Computed values

Formula & System & Functional & Remark & Reaction energy for chemisorption from the gas, with reaction at the surface (negative = exothermic) [eV] \\
\hline
SiH$_3$(NiPr$_2$) adsorbed on the hydroxylated (0001) surface of wurtzite ZnO with 5.6 bridging OH per nm² & coverage 0.92 per nm², reacted: split into SiC6H16N (on O) and H (on Zn), 1 Si-H bond opened & r2SCAN+rVV10 & not checked against measurements; the slab has an unscreened polarization field; other products may be lower & -2.16 \\
SiH2Cl2 adsorbed on bare amorphous Al2O3 & coverage 0.90 per nm², reacted: split into SiH2Cl (on O) and Cl (on Al), 1 Si-Cl bond opened & rev-vdW-DF2//r2SCAN+rVV10 & not checked against measurements; one small patch, and a learned potential made the glass; other products may be lower & -2.30 \\